| Crystal | Symmetry | Functional | Volume [Å³ per atom] |
|---|---|---|---|
| orthorhombic Zn₃NiS₅ | Pmn2₁ | r2SCAN+rVV10 | 18.1 |
| tetragonal SrCoMnN₂ | P4₂/mmc | r2SCAN | 12.6 |